{"compound": "vacant O site in low-density amorphous InGaZnO4 (mass density 5.24 g/cm³)", "system": "168-atom sample no. 8, Fermi level at the conduction band minimum, against ½O2", "method": "HISS", "remark": "a learned potential made the glass; not checked against measurements", "lowest formation energy plus long-range migration barrier (charge +2) [eV]": 5.16}